Simulation summary

monoclinic GaBr$_2$O$_4$(ClO$_2$) (space group No. 11)
functional: G0W0@r²SCAN
minimum direct gap from r²SCAN-based G₀W₀: 5.21 eV
lowest direct bandgap relative to the fundamental bandgap (one-shot GW from r2SCAN): 0.11 eV